{"formula": "ordered ZnSe0.25S0.5Te0.25", "sg": "Pmm2", "xc": "DFT-LDA", "bulk modulus [GPa]": 28}
{"formula": "Hf2SiS6", "sg": "P-31m", "xc": "PET-MAD-S 1.6+D3(BJ) (machine-learned potential)", "bulk modulus [GPa]": 32}
{"formula": "LuH2I", "sg": "R-3m", "xc": "rVV10", "bulk modulus [GPa]": 41}
{"formula": "Cd2BeSeTe2", "sg": "Imm2", "xc": "DFT (PBEsol)", "bulk modulus [GPa]": 50}